Computed values

* MgCaGe [F4̄3m, #216]: SevenNet-0 (machine-learned potential) G_VRH 21.82 GPa, Hill-averaged Young's modulus 55.59 GPa, C11 81.97 GPa, C12 20.38 GPa, C44 17.28 GPa, Poisson's ratio (Voigt–Reuss–Hill average) 0.274